Computed values

S2 Zr1 (space group P-3m1, trigonal), -1.5% (0001) biaxial strain by PET-OMat-S+D3(BJ) (machine-learned potential) => elastic strain energy 4.572 meV/atom, mean biaxial stress (tension positive) -2.325 GPa
Mn3AlC (space group Pm-3m), -1.6% uniaxial strain along [110] by MACE-MPA-0 (machine-learned potential) => elastic strain energy 2.227 meV/atom, σ (uniaxial, tension positive) -3.943 GPa
Fe7Co5Ni2 (space group P2/m), -1% uniaxial strain along [001] by MACE-MPA-0 (machine-learned potential) => elastic strain energy 0.477 meV/atom, σ (uniaxial, tension positive) -1.330 GPa
Mg1 P4 Rh6 (space group P-6m2, hexagonal), +2% (0001) biaxial strain by r²SCAN (remark: doubtful) => elastic strain energy 9.550 meV/atom
Bi2 Mn2 O3 Se2 (space group I4/mmm, tetragonal), +3% axial strain along [100] at fixed cross-section by PET-OMat-S (machine-learned potential) (remark: not the ground state) => elastic strain energy 6.853 meV/atom, σ (uniaxial, tension positive) 3.869 GPa
SnSi3 (space group P3m1), -0.8% biaxial strain in the (0001) plane by PBE => elastic strain energy 1.584 meV/atom, mean biaxial stress (tension positive) -1.300 GPa
Ge4 Ni2 Pd1 Pt1 (space group Pm, monoclinic), uniaxial [001] strain of -2% by MACE-MPA-0 (machine-learned potential) => elastic strain energy 1.676 meV/atom, σ (uniaxial, tension positive) -1.742 GPa
F3 Li2 Na1 (space group I4/mmm, tetragonal), uniaxial [001] strain of +2% by SevenNet-l3i5 (machine-learned potential) => elastic strain energy 0.980 meV/atom, σ (uniaxial, tension positive) 1.472 GPa
Hf1 S8 W3 (space group P-6m2, hexagonal), -1% (0001) biaxial strain by GFN1-xTB (tight binding) => elastic strain energy 2.417 meV/atom, mean biaxial stress (tension positive) -2.183 GPa
Al3 As2 Sb1 (space group P3m1, trigonal), -3% (0001) biaxial strain by MACE-MPA-0 (machine-learned potential) => elastic strain energy 19.29 meV/atom, mean biaxial stress (tension positive) -4.208 GPa
Nb1 P1 (space group P-6m2, hexagonal), -1.5% (10-10) biaxial strain by PET-OMAD-S (machine-learned potential) => elastic strain energy 7.184 meV/atom, mean biaxial stress (tension positive) -4.809 GPa
Co3 Fe4 Ni1 (space group I4/mmm, tetragonal), -2.4% (100) biaxial strain by EAM (force field) => elastic strain energy 15.05 meV/atom, mean biaxial stress (tension positive) -9.321 GPa
rutile TiO2 (space group P42/mnm, tetragonal), uniaxial [110] strain of +4.5% by PBEsol => elastic strain energy 23.35 meV/atom, σ (uniaxial, tension positive) 15.64 GPa
NaCl-type NaBr, +1.5% (111) biaxial strain by PBE => elastic strain energy 0.926 meV/atom, mean biaxial stress (tension positive) 0.502 GPa
Ba1 Bi1 Hf1 Na1 O6 (space group F-43m, cubic), uniaxial [110] strain of -0.75% by PBE => elastic strain energy 0.542 meV/atom, σ (uniaxial, tension positive) -1.432 GPa
As2 Ni1 (space group C2/c, monoclinic), uniaxial [001] strain of +1% by PBE => elastic strain energy 1.404 meV/atom, σ (uniaxial, tension positive) 2.522 GPa